When e + C2F5Br → Br + C2F5+ + 2e (dissociative ionization, gas phase) (parent molecule: bromopentafluoroethane) is calculated with PBE0-D3(BJ)//ωB97X-D3(BJ), the E_th (thermochemical, 0 K) is 12.12 eV.
We ran r²SCAN+rVV10 on a single Mo atom adsorbed on Ta(100) (remark: this method missed its lab check on metal adatoms) and found that its adatom adsorption energy, E_ads = E(slab+atom) − E(slab) − E(atom) is -5.683 eV.
We ran PBE0-D3(BJ)//ωB97X-D3(BJ) on e + PtF5 → F + PtF4+ + 2e (dissociative ionization, gas phase) (remark: not checked against measurements) and found that its E_th (thermochemical, 0 K) is 13.74 eV.
We ran optB88-vdW//rev-vdW-DF2 on atomic H adsorbed on Mo(321) precovered with 10.8 O per nm² (1.11 nm² cell) (remark: the same calculation in rev-vdW-DF2 missed its lab check on clean surfaces) and found that its formation energy E_f with respect to gaseous H2 is -0.79 eV and its E_ads − E_ads(clean surface), positive if weaker is -0.03 eV.